{"formula": "NiCo2Ru2Si10", "case": "thin (110)-oriented layer, thickness: approx. 9 Å, indexing: ordered cell, substitution: Ir for outermost Co", "xc": "PBEsol", "⟨d_NN⟩ [Å]": 2.318, "thickness d from the bottommost to the topmost atom [Å]": 8.691, "distance from a substituted site to the nearest host atom in the film [Å]": 2.303}